First-principles data

When the recoil ejection of S from the surface of pristine Cu(110) after an uptake of 8.4 S atoms nm⁻² (outermost surface S, 4-fold coordinated to Cu, kicked straight out along the normal, lateral cell area 0.72 nm², 0 K) is calculated with r2SCAN molecular dynamics (remark: not checked against measurements), the outward E_kin of S after escape (estimate for 6.292 eV recoil) is 0.07 eV and the outward E_kin of S after escape (estimate for 7.112 eV recoil) is 1.26 eV.